Calculated properties

We ran SevenNet-0 (machine-learned potential) on a neutral Nb vacancy in Nb2VW (space group P4/mmm) (32-atom cell, from the pure elements) (remark: not the ground state) and found that its formation energy E_f is 3.25 eV. When the point defect V_Co (q = 0) in Ga3CoSc (space group Pm-3m, cubic) (30-atom cell, from the pure elements) is calculated with MACE-MPA-0 (machine-learned potential), the formation energy E_f is 1.74 eV. When a (10-10)-oriented GaY6Sb2 surface (space group P-62m, hexagonal) (7.1 Å film) is calculated with SG4, the E_vac − E_F is 3.06 eV. When BiTeS (space group C2/m, monoclinic) is calculated with DFT-PBEsol (remark: doubtful: the k-mesh, or the interpolation on it, may be too coarse), the Hill-averaged shear modulus G_H is 11.99 GPa and the Young's modulus (Voigt–Reuss–Hill average) is 32.21 GPa.